Computed values

Task: estimate the HSE result for a Mg-on-Tb substitution in SnCuTb3S7 (P6_3, No. 173) (remark: further charges may be stable; 4f levels left out).
Answer: transition level above valence band (+1/0) 0.18 eV, transition level below conduction band (+1/0) 2.39 eV, transition level above valence band (0/-1) 0.64 eV and transition level below conduction band (0/-1) 1.92 eV

Task: estimate the DD-RSH-CAM result for K on Ba's site in Ba2VN3 (Cmce) (site 8f at 0 0.06 0.15) (remark: further charges may be stable).
Answer: transition level above valence band (0/-1) 0.56 eV and transition level below conduction band (0/-1) 2.28 eV

Q: What does r2SCAN with HSE06 band edges give for a Nb-on-W substitution in orthorhombic yttrium tungstate (Pbcn, No. 60) (8d: 0.14, 0.11, 0.38) (remark: further charges may be stable)?
A: The transition level above valence band (+2/+1) is 1.02 eV, the transition level below conduction band (+2/+1) is 5.13 eV, the transition level above valence band (+1/-1) is 1.61 eV and the transition level below conduction band (+1/-1) is 4.55 eV.

Task: estimate the r2SCAN with HSE06 band edges result for H in an interstitial position in arsenopyrite-type RuSbS.
Answer: transition level above valence band (+1/0) 1.23 eV, transition level below conduction band (+1/0) 0.31 eV, transition level above valence band (0/-1) 1.30 eV and transition level below conduction band (0/-1) 0.24 eV